{"formula": "P-Ti3AlC", "case": "Bi substituting for Al, 1 in 8", "xc": "r2SCAN+SOC", "density of states within about 0.4 eV of the Fermi level [states/eV per atom]": 0.723}
{"formula": "Ag2CuPTe4", "sg": "I-4", "case": "Pd substituting for Ag (site 2 of 2), 1 in 8", "xc": "r2SCAN+D3(BJ)", "substitution energy [eV]": 0.04}